We ran DFT (r2SCAN) on a germanium dopant on a gallium site in perovskite YGaO3 (Pnma, No. 62) (substitution level 1/8) and found that its substitution energy is 3.27 eV. We ran r2SCAN+SOC on a (100) slab of palladium telluride PdTe5 (P2/m, No. 10) (thickness t = 5.1 Å) and found that its density of states within about 0.2 eV of the Fermi level is 0.417 states/eV per atom. When the (001) surface of Co2Ni3 (I4/mmm) (17.5 Å film) is calculated with r2SCAN+rVV10, the density of states within about 0.2 eV of the Fermi level is 0.863 states/eV per atom, the spin polarisation near the Fermi level is -64.85 % and the largest spin moment on one atom is 2.006 μB. When a sheet of Mo2ReS5Te (Cm) (1 layer) is calculated with HSE06+D3(BJ), the density of states within about 0.2 eV of the Fermi level is 0.246 states/eV per atom.